Task: estimate the DFT (PBEsol) result for Zr2TaVGe2 in Immm.
Answer: bulk modulus 161 GPa